* the reaction Ru(dmbd)(CO)3* + O* → Ru(dmbd)(CO)2* + CO2* on Ru(0001) precovered with 7.5 O per nm², 1.59 nm² cell, dmbd: 2,3-dimethylbutadiene: rev-vdW-DF2 (remark: this method missed its lab check on clean surfaces' barriers; an adsorbed state may be short-lived; the barrier may be too high, as the path starts above the reactants' lowest state; only an estimate, as no saddle converged) activation energy Ea (reference: reactants adsorbed separately) 3.03 eV
* elementary step CCHCHCO* + O* → CCCHCO* + OH* on Mo(110): optB88-vdW//rev-vdW-DF2 (remark: the same calculation in rev-vdW-DF2 missed its lab check) activation energy Ea (reference: reactants adsorbed separately) 2.08 eV
* elementary step CH₃CH₂C(O)CHCHC* + O* → CH₃CHC(O)CHCHC* + OH* on Rh(211): RPBE//rev-vdW-DF2 activation energy Ea (reference: reactants adsorbed separately) 0.96 eV
* elementary step CH₂CHC* + O* → CHCHC* + OH* on Ir(111): optB88-vdW//rev-vdW-DF2 (remark: the same calculation in rev-vdW-DF2 missed its lab check) activation energy Ea (reference: reactants adsorbed separately) 1.45 eV